DFT results

At the DD-PBE0 on HSE06 geometries level, a $\mathrm{Cd_{Ti}}$ center in tetragonal TiSrO$_{3}$ (charge -1, spin 1/2, about C1 symmetry, nucleus: O with 1 Ti at 1.79 Å, 1 Cd at 2.15 Å and 4 Sr at 2.62 to 2.99 Å, 4.87 Å from the atom with the most spin) (remark: this charge is never the stable one; some of the distortion may be the host's own) shows an isotropic ¹⁷O hyperfine coupling a of -4.50 MHz, an axial ¹⁷O hyperfine coupling b (A∥ = a + 2b) of -2.31 MHz, a quadrupole coupling eQVzz/h of ¹⁷O of -0.93 MHz and a net spin on the atom (in its Voronoi cell) of 0.012 electrons.
At the r2SCAN level, an O atom (neighbours Zn at 1.79 Å (which has 3 O), Zn at 1.91 Å (4 O), Zn at 1.91 Å (4 O); 3.02 Å from the defect) at an O vacancy (charge 0; the missing O was bonded to 1 Ga and 2 Zn; nearest metals Ga at 1.5 Å, Zn at 1.5 Å, Zn at 2.2 Å, Zn at 3.2 Å and Zn at 3.6 Å) in Ga-Zn-O in the amorphous phase (Ga:Zn at. ratio 1:5) (remark: not checked against measurements; a learned potential made the glass; with the core hole its sign may differ) shows an initial-state O 1s binding-energy shift (relative to its element's mean in the defect-free film) of -0.41 eV and an initial-state O 1s binding-energy shift (relative to the same atom without the defect) of 0.45 eV.
According to r2SCAN with a full core hole, a hydroxyl's O at interstitial H (charge +1) in a-InGaZnO$_{4}$ (low density, 4.75 g/cc) (remark: such values missed their lab check; a learned potential made the glass; some sites aren't minima in HSE06; some sites include a lasting rearrangement of the glass) has a shift of the onset of the O K-edge absorption (relative to the same atom without the defect, mean over the 3 sites where it's bonded to 2 In and 1 Ga) of 1.80 eV, a shift of the onset of the O K-edge absorption (relative to the same atom without the defect, mean over the 3 sites where it's bonded to 3 In) of 2.21 eV, a shift of the onset of the O K-edge absorption (relative to the same atom without the defect, mean over the 3 sites where it's bonded to 1 In and 1 Ga) of 1.88 eV, a shift of the onset of the O K-edge absorption (relative to the same atom without the defect, mean over the 4 sites where it's bonded to 1 In, 1 Ga and 1 Zn) of 2.00 eV and a shift of the onset of the O K-edge absorption (relative to the same atom without the defect, mean over the 7 sites where it's bonded to 1 In and 2 Zn) of 1.94 eV.
At the LAK on r2SCAN geometries level, an O atom (bonded to 1 Ga and 3 Zn; 3.18 Å from the defect) at an O vacancy holding one H (charge +1; as H on metal; the missing O was bonded to 1 Ga and 3 Zn; nearest metals Ga at 1.8 Å, Zn at 2.0 Å, Zn at 2.3 Å, Zn at 3.1 Å and Ga at 3.4 Å) in Ga-Zn-O in the amorphous phase (Ga:Zn at. ratio 1:2) (remark: such values missed their lab check; a learned potential made the glass; includes a lasting rearrangement of the glass) shows a quadrupole coupling C_Q of ¹⁷O of -2.01 MHz.
According to r2SCAN+rVV10, near-interfacial V_O in Si$_{0.75}$Ge$_{0.25}$(001)/SiO$_{2}$/HfO$_{2}$ (Si$_{0.75}$Ge$_{0.25}$ pseudomorphic to Si) (0.7 Å into the amorphous SiO2 from interface 1, the upper (001) face of Si0.75Ge0.25 against SiO2, total charge 0, reaction: Si-Si + HF → Si-F + H-Si) (remark: one path at one site in one model; the products have a lower arrangement; not checked against measurements) has a reverse barrier of 2.72 eV and a reaction energy (final less initial state) of -1.63 eV.
According to PBEsol on r2SCAN geometries, one impact of a neutral 15 eV He atom on clean W(100) (at normal incidence, lateral offsets 1.86 Å and 1.91 Å from two W atoms at the top, surface at 0 K) (remark: not checked against measurements; a longer run might end differently; one trajectory, not a mean; too near zero to tell its sign) has a lasting energy change (of the relaxed slab holding the He and whatever left it, at rest, over the untouched slab and the free projectile) of -0.03 eV.
According to LAK ΔSCF on r2SCAN geometries, a Zn atom (with a share of the trapped electrons; neighbours O at 1.97, 2.06 and 2.17 Å; nearest metal Zn at 2.51 Å; 3.75 Å from the defect) at interstitial H (charge -1; as a hydroxyl; nearest metals Zn at 2.3 Å, Zn at 2.3 Å, Zn at 2.6 Å, Zn at 2.7 Å and In at 2.8 Å) in amorphous In-Ga-Zn-O (In:Ga:Zn = 1:3:6) (remark: not checked against measurements; a learned potential made the glass; metals trap two of the electrons, and in HSE06 such forms are almost never as stable as charge +1; without the cell's charged background, about 0.2 eV higher per unit of positive charge) has a core-level Zn 2p binding-energy shift (relative to its element's mean in the defect-free film) of 0.30 eV.
According to rev-vdW-DF2 + harmonic transition-state theory, outward diffusion of O at the Al/Ru-terminated RuAl(110) surface (the most weakly bound atom of an adsorbed layer of 5.3 O atoms/nm² (4 per cell), with the others left on the surface, from its most stable site up to 2.15 Å deep to that on the surface) (remark: not checked against measurements) has a log10 of the rate constant in s⁻¹ (200 °C) of 12.3, a log10 of the rate constant in s⁻¹ (300 °C) of 12.4 and a log10 of the rate constant in s⁻¹ (400 °C) of 12.5.
At the BEEF-vdW on rev-vdW-DF2 geometries level, an ordered monolayer of the aminosilane C10H17NSi (O-H* + R-SiMe2(NMe2) → O-SiMe2R* + HNMe2, R = phenyl) on Si(111), with one OH on each top Si atom (2.61 molecules per nm², 2 per cell) (remark: this kind of calculation missed its lab check; such changes were mostly too negative) shows a change in work function on coating (the step in the vacuum level, with no band bending) of -0.14 eV.
At the HISS level, a $\mathrm{Sn_{Mg}}$ center in rock-salt MgO (net magnetization 0 μB (q = +2), 1 μB (q = +1)) (remark: one charge is never the lowest (negative U); such values missed their lab check) shows a relaxation energy (charge +2, from the geometry of charge +1) of 1.85 eV, a Huang Rhys factor (charge +2, from the geometry of charge +1) of 22, an effective phonon energy (charge +2, along the +2/+1 configuration coordinate) of 83 meV, a relaxation energy (charge +1, from the geometry of charge +2) of 1.69 eV, a Huang Rhys factor (charge +1, from the geometry of charge +2) of 21 and an effective phonon energy (charge +1, along the +2/+1 configuration coordinate) of 78 meV.
At the r2SCAN ΔSCF on HSE06 geometries level, a Ga atom (bonded to 1 O at 1.84 Å, 1 F at 1.87 Å and 2 As at 2.45 to 2.54 Å; bonded to the added F; 0.6 Å into the In0.5Ga0.5As from the interface) at a Ga dangling bond (backed by two As and one O) with added F (charge 0; at the interface) in a stack of Al$_{2}$O$_{3}$ on the cation-terminated (001) face of In$_{0.5}$Ga$_{0.5}$As (remark: atoms' shifts narrowly missed their lab check; one small model of the interface; the alloy is an ordered stand-in) shows a core-level Ga 2p binding-energy shift (relative to the same atom without the defect) of 0.43 eV.
At the r2SCAN+rVV10 level, a rocksalt MgO/ZnO (111) superlattice (1 + 1 cation planes per period, cell relaxed to zero stress, R$\bar{3}$m) (remark: not checked against measurements) shows a mean bond length of Mg of 2.091 Å, a shortest bond of Mg of 2.091 Å, an effective coordination number of Mg of 6, a largest displacement of Mg from its ideal site of 0.00 Å, a mean bond length of Zn of 2.133 Å and a shortest bond of Zn of 2.133 Å.
At the RPBE-D3//r2SCAN+rVV10 level, EtOH adsorbed on bare amorphous Al2O3 (coverage 0.90 per nm², reacted: split into C2H5O (on Al) and H (on O), 1 O-H bond opened) (remark: not checked against measurements; one small patch, and a learned potential made the glass; other products may be lower) shows a reactive adsorption energy from the gas (negative if exothermic) of -1.93 eV.
At the harmonic transition-state theory on rev-vdW-DF2 level, fluorine-assisted abstraction BH$_{3}$* + F* → BH$_{2}$* + HF* on Mo(321) precovered with 10.8 F per nm² (1.11 nm² surface supercell) (remark: this method missed its lab check on clean surfaces' barriers) shows a log10 of the backward rate constant in s⁻¹ (300 °C, per site at unit coverages) of 8.7.
At the r2SCAN level, a Ga atom (bonded to 6 O; to 5 O without the defect; 3.58 Å from the defect) at interstitial H (charge -1; as a hydroxyl; nearest metals Ga at 2.3 Å, Ga at 2.5 Å, Ga at 2.6 Å, Ga at 2.7 Å and Ga at 2.7 Å) in In-Ga-O in the amorphous phase (In:Ga at. ratio 1:5) (remark: not checked against measurements; a learned potential made the glass; metals trap two of the electrons, and in HSE06 such forms are almost never as stable as charge +1; includes a lasting rearrangement of the glass; without the cell's charged background, about 0.2 eV higher per unit of positive charge; with the core hole its sign may differ) shows an initial-state Ga 1s binding-energy shift (relative to its element's mean in the defect-free film) of -0.02 eV and an initial-state Ga 1s binding-energy shift (relative to the same atom without the defect) of -0.14 eV.
At the r2SCAN with semicore states level, an In atom (bonded to 6 O at 2.15 to 2.24 Å) in amorphous In-Ga-Zn-O (In:Ga:Zn = 4:1:1) (quenched sample no. 6, free of defects) (remark: such values missed their lab check, which had only other elements; a learned potential made the glass) shows a quadrupole coupling C_Q of ¹¹⁵In of 90 MHz.